HSE06 run on Rh2Sb4Sr3 in C2/m finished: calculated band gap with spin-orbit coupling = 0.00 eV